Simulation summary

We ran DFT (r2SCAN) on HfTiCSb (space group P63mc, No. 186) and found that its 5d orbital population per Hf atom (occupied states) is 3.1, its 3d orbital population per Ti atom (occupied states) is 2.9, its Ti 3d-band center vs. E_F (occupied states) is -2.48 eV, its 2p orbital population per C atom (occupied states) is 3.4, its C 2p-band center vs. E_F (occupied states) is -3.65 eV and its 5s orbital population per Sb atom (occupied states) is 1.6. We ran DFT (r2SCAN) on ThSiH (space group Cmcm, No. 63) and found that its 6d orbital population per Th atom (occupied states) is 2.7, its Th 6d-band center vs. E_F (occupied states) is -3.51 eV, its 5f orbital population per Th atom (occupied states) is 0.6, its Th 5f-band center vs. E_F (occupied states) is -2.06 eV, its 3p orbital population per Si atom (occupied states) is 2.7 and its Si 3p-band center vs. E_F (occupied states) is -3.36 eV. When ScZr2Al (space group P4/mmm, No. 123) is calculated with DFT (r2SCAN), the 3d orbital population per Sc atom (occupied states) is 1.8, the Sc 3d-band center vs. E_F (occupied states) is -1.30 eV, the 4d orbital population per Zr atom (occupied states) is 3.2, the Zr 4d-band center vs. E_F (occupied states) is -1.41 eV, the 3p orbital population per Al atom (occupied states) is 2.5 and the Al 3p-band center vs. E_F (occupied states) is -2.16 eV. We ran DFT (r2SCAN) on Ti2Ni3PdAl2 (space group P-4m2, No. 115) and found that its 3d orbital population per Ti atom (occupied states) is 2.9, its Ti 3d-band center vs. E_F (occupied states) is -2.55 eV, its 3d orbital population per Ni atom (occupied states) is 8.9, its Ni 3d-band center vs. E_F (occupied states) is -2.32 eV, its 4d orbital population per Pd atom (occupied states) is 9.2 and its Pd 4d-band center vs. E_F (occupied states) is -4.38 eV.